{"compound": "Sc2InAlN4", "space_group": "P2/m", "system": "+3.6% uniaxial strain along [100], other dimensions held", "method": "HSE06", "calculated energy gap [eV]": 2.5}
{"compound": "Nb6C2ON3", "space_group": "Cm", "method": "r2SCAN+SOC", "calculated energy gap [eV]": 0.0}